DFT results

HfZrAg2Sn4 (space group P4mm) was studied in PET-OMat-S (machine-learned potential), where its shear modulus (VRH average) equals 38.34 GPa, its Hill-averaged Young's modulus equals 100.0 GPa, its C11 equals 124.6 GPa, its C12 equals 75.61 GPa, its C13 equals 65.04 GPa and its C33 equals 110.1 GPa.

Within PET-MAD-S 1.6 (machine-learned potential), Pd2AuZn (space group P4/mmm) is found to have a shear modulus (VRH average) of 54.35 GPa, a Hill-averaged Young's modulus of 144.5 GPa, a C11 of 196.0 GPa, a C12 of 92.63 GPa, a C13 of 127.9 GPa and a C33 of 185.5 GPa.

CsRbHfF4Br2 (space group Cm) ((1+1) SL) was studied in PET-MAD-S 1.6+D3(BJ) (machine-learned potential) (remark: doubtful: it relaxed to a cell whose proportions differ from the given one's by over 8%), where its shear modulus (VRH average) equals 5.28 GPa, its Hill-averaged Young's modulus equals 14.34 GPa, its Γ-point frequency of the computational cell's topmost phonon branch equals 556.5 cm-1, its VRH Poisson's ratio equals 0.359, its longitudinal sound velocity vl (polycrystalline) equals 2.265 km s⁻¹ and its transverse acoustic velocity vT in polycrystalline form equals 1.064 km s⁻¹.

Within PET-OMat-S (machine-learned potential), Mo2RhCo (space group I4/mmm) is found to have a shear modulus (VRH average) of 106.7 GPa, a Hill-averaged Young's modulus of 279.1 GPa, a C11 of 309.7 GPa, a C12 of 230.0 GPa, a C13 of 181.3 GPa and a C33 of 379.4 GPa.

Within rigid-ion Morse (force field), ZrGeO4 (space group I41/amd) is found to have a shear modulus (VRH average) of 73.32 GPa, a Hill-averaged Young's modulus of 199.1 GPa, a C11 of 426.8 GPa, a C12 of 164.9 GPa, a C13 of 132.4 GPa and a C33 of 394.0 GPa.

Within PET-OMat-S (machine-learned potential), Ti2Ni2SiGe (space group P21/m) (2 + 2 superlattice) is found to have a shear modulus (VRH average) of 80.19 GPa, a Hill-averaged Young's modulus of 206.1 GPa, a Γ-point frequency of the computational cell's topmost phonon branch of 405.1 cm-1, a VRH Poisson's ratio of 0.285, a longitudinal sound velocity vl (polycrystalline) of 6.460 km s⁻¹ and a transverse acoustic velocity vT in polycrystalline form of 3.542 km s⁻¹.

Within PET-OMat-S (machine-learned potential), LaPdGe2Si (space group I4mm) is found to have a shear modulus (VRH average) of 42.59 GPa, a Hill-averaged Young's modulus of 110.9 GPa, a C11 of 145.6 GPa, a C12 of 62.18 GPa, a C13 of 71.48 GPa and a C33 of 138.2 GPa.

Within MACE-MPA-0 (machine-learned potential), Co3Ni3Pt2 (space group Pmmn) ((2+2) SL) is found to have a shear modulus (VRH average) of 104.3 GPa, a Hill-averaged Young's modulus of 270.1 GPa, a VRH Poisson's ratio of 0.295, a longitudinal sound velocity vl (polycrystalline) of 5.343 km s⁻¹, a transverse acoustic velocity vT in polycrystalline form of 2.882 km s⁻¹ and an elastic Debye temperature θD of 415.1 K.

YLuCr2O8 (space group Pmma) ((2+2) SL) was studied in SevenNet-l3i5 (machine-learned potential), where its shear modulus (VRH average) equals 43.03 GPa, its Hill-averaged Young's modulus equals 116.4 GPa, its VRH Poisson's ratio equals 0.352, its longitudinal sound velocity vl (polycrystalline) equals 6.054 km s⁻¹, its transverse acoustic velocity vT in polycrystalline form equals 2.891 km s⁻¹ and its elastic Debye temperature θD equals 408.3 K.

Within PET-OMat-S (machine-learned potential), ScNbC2 (space group P63/mmc) is found to have a shear modulus (VRH average) of 92.48 GPa, a Hill-averaged Young's modulus of 240.6 GPa, a C11 of 335.9 GPa, a C12 of 102.0 GPa, a C13 of 162.6 GPa and a C33 of 286.7 GPa.

VWIr4 (space group P2/c) ((2+2) SL) was studied in PET-OMAD-S (machine-learned potential), where its shear modulus (VRH average) equals 134.8 GPa, its Hill-averaged Young's modulus equals 353.9 GPa, its VRH Poisson's ratio equals 0.313, its longitudinal sound velocity vl (polycrystalline) equals 5.003 km s⁻¹, its transverse acoustic velocity vT in polycrystalline form equals 2.612 km s⁻¹ and its elastic Debye temperature θD equals 360.5 K.

Cr4AsP (space group P4/mmm) (1 + 1 superlattice) was studied in r²SCAN (remark: not the ground state; doubtful), where its shear modulus (VRH average) equals 61.55 GPa, its Hill-averaged Young's modulus equals 152.2 GPa, its orbital magnetic moment of the most magnetic element equals -0.006 μ_B, its VRH Poisson's ratio equals 0.237, its longitudinal sound velocity vl (polycrystalline) equals 5.674 km s⁻¹ and its transverse acoustic velocity vT in polycrystalline form equals 3.332 km s⁻¹.